Computed values

tetragonal Y2Pt2Sn (P4/mbm), (100) surface, 11.4 Å film
functional: GGA-PBEsol
workfunction: 3.19 eV